Mo(110) surface with a 1/2 ML (2×1) oxygen overlayer in threefold sites, surface O atom (bonded to 3 Mo, and to Si of the adsorbate; 0.3 Å above the adsorbate-free surface's top heavy atom) beside reacted SiHCl3 (split into Cl2HSi (on O) and Cl (on Mo)), surface coverage 0.89 nm⁻² | RPBE ΔSCF on r2SCAN+rVV10 geometries (remark: its lab check passed, but had no case like this; other products may be lower) | O 1s core-level binding energy relative to EF (calibrated against one experimental peak) 531.85 eV